Computed values

Within HSE06, Hf2Au3 in I4/mmm (remark: doubtful: it includes the strain energy of another functional's geometry) is found to have an energy of formation of -0.52 eV/atom.

Within r²SCAN, a (010)-oriented surface of La₂In in Pnma (5.5 Å thick film) is found to have a density of states within about 0.2 eV of the Fermi level of 1.399 states/eV per atom.